compound	symmetry	theory	density of electronic states g(E) within roughly 0.2 eV on either side of the Fermi level [states/eV per atom]
hexagonal SbTaS$_4$	P$\bar{6}$m2, #187	r2SCAN+rVV10	0.602